Simulation summary

Q: What does r²SCAN give for Al₅Li₃ (P2/m, No. 10)?
A: The average of the 12 shortest interatomic distances from the Li site is 2.830 Å.